Calculated properties

| formula | space group | system | functional | remark | result |
|---|---|---|---|---|---|
| Pd8Ge | I4/mmm | - | vdW-DF2 | - | N(E) within ~0.4 eV of E_F 1.069 states/eV per atom |
| Ba2AgZn3Sb4 | C222 | Pb substituting for Sb (site 1 of 3), 1 in 12 | DFT-r2SCAN | - | N(E) within ~0.4 eV of E_F 0.236 states/eV per atom |
| Co5Pt3Pd2 | P4/mmm, #123 | - | HSEsol | - | N(E) within ~0.4 eV of E_F 0.461 states/eV per atom; spin polarization P close to the Fermi level -51.75 %; largest atomic spin magnetic moment 2.401 μ_B |
| InAlPSb | P3m1, #156 | Bi replacing Sb, 11.1% Bi | MS-B86bl | - | N(E) within ~0.4 eV of E_F 0.091 states/eV per atom |
| ZrNiSi2 | Cmcm | - | BLYP | - | N(E) within ~0.4 eV of E_F 0.252 states/eV per atom |
| Ni3AgCu2Sn2 | P-4m2, #115 | - | DFT-r2SCAN | - | N(E) within ~0.4 eV of E_F 0.497 states/eV per atom |
| W2NCl8 | P-1, #2 | C replacing N, 1 in 4 | DFT-r2SCAN | - | N(E) within ~0.4 eV of E_F 0.416 states/eV per atom |
| YZnIn2 | P4/mmm, #123 | neutral Zn on the In site, 32-atom cell | DFT-r2SCAN | - | N(E) within ~0.4 eV of E_F 0.367 states/eV per atom |
| Zr2Sc16As6P9S3 | P1, #1 | far pair | optPBE-vdW | - | N(E) within ~0.4 eV of E_F 0.290 states/eV per atom |
| W2RuAl5 | P4/mmm, #123 | Ge replacing Al (next to 8 Al and 4 W), 1 in 20 | DFT-PBEsol | - | N(E) within ~0.4 eV of E_F 0.619 states/eV per atom |
| HfZr2Ti5N4 | Pmm2 | P substituting for N (next to 1 Hf and 5 Ti), 1 in 12 | DFT-HSE06 | - | N(E) within ~0.4 eV of E_F 0.349 states/eV per atom |
| CaLa4Ag5 | P4/mmm, #123 | neutral Ca on the La site (site 1 of 2), 40-atom cell | r²SCAN+SOC | - | N(E) within ~0.4 eV of E_F 0.851 states/eV per atom |
| HfNbTi2O8 | Immm | neutral Hf-on-Ti antisite, 36-atom cell | TM | - | N(E) within ~0.4 eV of E_F 0.366 states/eV per atom; spin polarization P close to the Fermi level 44.63 %; M_tot per cell 2.891 μ_B; largest atomic spin magnetic moment 0.396 μ_B |
| InGa3As3Sb | R3m, #160 | Sn replacing Ga (site 1 of 3), 1 in 12 | r²SCAN+D3(BJ)+SOC | - | N(E) within ~0.4 eV of E_F 0.148 states/eV per atom |
| ScMn2Al5 | I4/mmm | neutral Sc vacancy, 32-atom cell | MS-B86bl | - | N(E) within ~0.4 eV of E_F 0.502 states/eV per atom; spin polarization P close to the Fermi level -19.39 %; M_tot per cell 22.45 μ_B; largest atomic spin magnetic moment 2.946 μ_B |
| B2 cobalt monosilicide | - | Cu replacing Co, 1 in 16 | DFT-r2SCAN | - | N(E) within ~0.4 eV of E_F 0.469 states/eV per atom; spin polarization P close to the Fermi level -58.34 %; M_tot per cell 12.92 μ_B; largest atomic spin magnetic moment 0.984 μ_B |
| Ru2Si | Pnma | Mn substituting for Si, 1 in 8 | DFT (LDA) | - | N(E) within ~0.4 eV of E_F 0.771 states/eV per atom |
| SrAuBi | F-43m, #216 | neutral Bi on the Au site, 24-atom cell | DFT-r2SCAN | - | N(E) within ~0.4 eV of E_F 0.306 states/eV per atom |
| SrPd4Ag | F-43m, #216 | - | DFT-HSE06 | - | N(E) within ~0.4 eV of E_F 0.457 states/eV per atom |
| Ta2Se | P4/nmm | As substituting for Ta (14-fold site), 1 in 16 | r²SCAN+D3(BJ) | - | N(E) within ~0.4 eV of E_F 0.537 states/eV per atom |
| Hf3Zr3TaN8 | R-3m, #166 | - | HISS | - | N(E) within ~0.4 eV of E_F 0.223 states/eV per atom |
| Sn2GeTe2Se2 | C2/m, #12 | - | optPBE-vdW | doubtful: this method may have relaxed the cell to another structure than the given one | N(E) within ~0.4 eV of E_F 0.255 states/eV per atom; ΔH_mix relative to Sn2GeTe4 (C2/m) and Sn2GeSe4 (C2/m) -0.338 meV/atom |
| MgSc4RuGa2 | R-3m, #166 | neutral Ga on the Ru site, 32-atom cell | HISS | - | N(E) within ~0.4 eV of E_F 0.300 states/eV per atom |
| Ta5Nb5C2N3 | P3m1, #156 | Ge replacing C (site 1 of 2), 25% Ge | r²SCAN+SOC | - | N(E) within ~0.4 eV of E_F 0.434 states/eV per atom |
| Ca3IrIn3Ge2 | P31m, #157 | As replacing Ge, 1 in 6 | r²SCAN+rVV10 | - | N(E) within ~0.4 eV of E_F 0.474 states/eV per atom |
| CaAgGe2 | Pnma, #62 | Y replacing Ca, 1 in 8 | GAM | - | N(E) within ~0.4 eV of E_F 0.292 states/eV per atom |
| Ti2TaAlC2 | P-3m1, #164 | - | DFT-r2SCAN | - | N(E) within ~0.4 eV of E_F 0.326 states/eV per atom |
| Sr2Cu3InSn4 | P-4m2, #115 | Zn replacing Cu (5-fold site), 1 in 12 | DFT-PBEsol | - | N(E) within ~0.4 eV of E_F 0.308 states/eV per atom |
| Sn2Ge3SiC2 | Pm, #6 | - | DFT-PBEsol | - | N(E) within ~0.4 eV of E_F 0.244 states/eV per atom |
| TaVSi2As2 | P4mm, #99 | W replacing vanadium, 1 in 4 | DFT-HSE06 | - | N(E) within ~0.4 eV of E_F 0.181 states/eV per atom |
| Zr4AuSnC2 | P-6m2 | Pt substituting for Au, 1 in 4 | DFT-PBEsol | - | N(E) within ~0.4 eV of E_F 0.511 states/eV per atom |
| BaIr2BAs | I4mm | Ge substituting for As, 1 in 5 | r²SCAN-L | - | N(E) within ~0.4 eV of E_F 0.383 states/eV per atom |